Computed values

Formula, Case, Method, Remark, E_form [eV per atom]
Ni2SnTe2, sheet, PET-OMat-S (machine-learned potential), doubtful: it includes the strain energy of another functional's geometry, -0.25